First-principles data

r2SCAN+rVV10 with HSE06 band edges predicts that the F4̄3m BeTe(110)/Ibam SiS₂(110) interface, coincidence cell 2 has a band offset VBM(film) − VBM(substrate) of 1.61 eV and a band offset CBM(film) − CBM(substrate) of 0.119 eV.
r2SCAN+rVV10 with HSE06 band edges gives Fm-3m SrO(100) on Pnnm RuP2(101) a band offset VBM(film) − VBM(substrate) of -2.95 eV and a band offset CBM(film) − CBM(substrate) of 0.784 eV.
r2SCAN+rVV10 with HSE06 band edges predicts that the P3̄m1 SnSe₂(0001)/I4₁/amd LuPO₄(100) interface has a band offset VBM(film) − VBM(substrate) of 2.47 eV and a band offset CBM(film) − CBM(substrate) of -4.55 eV.
r2SCAN+rVV10 with HSE06 band edges predicts that the P6₃mc BeO(112̄0)/I4̄2d CuGaS₂(101) interface has a band offset VBM(film) − VBM(substrate) of -3.18 eV and a band offset CBM(film) − CBM(substrate) of 4.23 eV.
r2SCAN+rVV10 with HSE06 band edges gives the Fm3̄m Li₂S(111)/R3c Ag₃AsSe₃(112̄0) interface a band offset VBM(film) − VBM(substrate) of -1.51 eV and a band offset CBM(film) − CBM(substrate) of 1.46 eV.
r2SCAN+rVV10 with HSE06 band edges predicts that Fm-3m KH(100) on P213 ZrOS(100) has a band offset VBM(film) − VBM(substrate) of 0.459 eV and a band offset CBM(film) − CBM(substrate) of 1.48 eV.
r2SCAN+rVV10 with HSE06 band edges predicts that the P6₃/mmc MoS₂(0001)/Fd3̄m Si(110) interface, coincidence cell 4 has a band offset VBM(film) − VBM(substrate) of -0.0103 eV and a band offset CBM(film) − CBM(substrate) of 0.320 eV.
r2SCAN+rVV10 with HSE06 band edges gives the Fm3̄m KCl(100)/I4/mmm BaO₂(001) interface a band offset VBM(film) − VBM(substrate) of -1.45 eV and a band offset CBM(film) − CBM(substrate) of 1.29 eV.
r2SCAN+rVV10 with HSE06 band edges gives P4/nmm PrOI(001) on P42/mnm NiF2(100) (remark: 4f levels left out) a band offset VBM(film) − VBM(substrate) of 2.51 eV and a band offset CBM(film) − CBM(substrate) of 0.846 eV.
r2SCAN+rVV10 with HSE06 band edges predicts that the Fm3̄m NaCl(100)/R3̄m Ba₃V₂O₈(011̄5) interface, coincidence cell 3 has a band offset VBM(film) − VBM(substrate) of -0.0700 eV and a band offset CBM(film) − CBM(substrate) of 1.27 eV.
r2SCAN+rVV10 with HSE06 band edges predicts that P-3m1 SnS2(0001) on I-42d AgGaS2(110) has a band offset VBM(film) − VBM(substrate) of -0.803 eV and a band offset CBM(film) − CBM(substrate) of -0.791 eV.
r2SCAN+rVV10 with HSE06 band edges gives F-43m ZnTe(110) on F-43m CdS(110) a band offset VBM(film) − VBM(substrate) of 1.29 eV and a band offset CBM(film) − CBM(substrate) of 1.21 eV.
r2SCAN+rVV10 with HSE06 band edges gives the P6₃/mmc BN(0001)/C2/c Nb₂O₅(001) interface a band offset VBM(film) − VBM(substrate) of 2.49 eV and a band offset CBM(film) − CBM(substrate) of 3.90 eV.
r2SCAN+rVV10 with HSE06 band edges predicts that the R3̄m GeSb₂Te₄(0001)/C2/m In₂Ge₂O₇(010) interface has a band offset VBM(film) − VBM(substrate) of 2.78 eV and a band offset CBM(film) − CBM(substrate) of -0.868 eV.
r2SCAN+rVV10 with HSE06 band edges gives Fm-3m CaSe(100) on Fddd Sc2Te3(001) a band offset VBM(film) − VBM(substrate) of -1.44 eV and a band offset CBM(film) − CBM(substrate) of 1.08 eV.
r2SCAN+rVV10 with HSE06 band edges predicts that the F4̄3m AlAs(110)/Pbam Ca₂SnO₄(101) interface has a band offset VBM(film) − VBM(substrate) of 2.55 eV and a band offset CBM(film) − CBM(substrate) of 0.0532 eV.
r2SCAN+rVV10 with HSE06 band edges gives the Fm3̄m SrSe(100)/Pnma BaCeO₃(010) interface a band offset VBM(film) − VBM(substrate) of 1.66 eV and a band offset CBM(film) − CBM(substrate) of 0.703 eV.
r2SCAN+rVV10 with HSE06 band edges predicts that the P6₃mc GaN(112̄0)/P4/nmm BiOF(001) interface has a band offset VBM(film) − VBM(substrate) of 1.70 eV and a band offset CBM(film) − CBM(substrate) of 0.698 eV.
r2SCAN+rVV10 with HSE06 band edges gives the C2/c Ba₂ZnO₃(001)/I4₁/amd BaCu₂O₂(101) interface a band offset VBM(film) − VBM(substrate) of -0.988 eV and a band offset CBM(film) − CBM(substrate) of 0.897 eV.
r2SCAN+rVV10 with HSE06 band edges predicts that the P3₂21 SiO₂(101̄0)/Pmc2₁ AlGaN₂(100) [wurtzite (11-20)] interface has a band offset VBM(film) − VBM(substrate) of -2.66 eV and a band offset CBM(film) − CBM(substrate) of 0.818 eV.
r2SCAN+rVV10 with HSE06 band edges predicts that the Fm3̄m NaF(100)/P4₂/nmc HgI₂(001) interface, coincidence cell 2 has a band offset VBM(film) − VBM(substrate) of -2.43 eV and a band offset CBM(film) − CBM(substrate) of 4.64 eV.
r2SCAN+rVV10 with HSE06 band edges predicts that the F4̄3m GaAs(100)/P2₁/c NdS₂(100) interface (remark: 4f levels left out) has a band offset VBM(film) − VBM(substrate) of 1.18 eV and a band offset CBM(film) − CBM(substrate) of 1.46 eV.
r2SCAN+rVV10 with HSE06 band edges predicts that the Cm AlGa₃N₄(010) [wurtzite (11-20)]/4H SiC(112̄0) interface has a band offset VBM(film) − VBM(substrate) of -1.32 eV and a band offset CBM(film) − CBM(substrate) of -0.726 eV.
r2SCAN+rVV10 with HSE06 band edges predicts that the P6₃/mmc MoTe₂(0001)/R3̄ CrCl₃(0001) interface has a band offset VBM(film) − VBM(substrate) of 3.09 eV and a band offset CBM(film) − CBM(substrate) of 0.390 eV.